First-principles data

Si2CGe (Pmn2_1), (100) surface, thickness t = 6.9 Å | PBEsol | E_vac − E_VBM: 4.81 eV
LiSi2N3, (110)-oriented film, ca. 9 Å thick, in the ordered crystal's own setting, outermost Li sites occupied by Na | WC | E_vac − E_VBM: 4.28 eV
chalcopyrite MgSiAs2 (I-42d), (110) surface, 8.4 Å film | PBEsol | E_vac − E_VBM: 5.20 eV
HfSSe (P3m1), free-standing 2D crystal, 3L | PBE+D3(BJ) | E_vac − E_VBM: 5.72 eV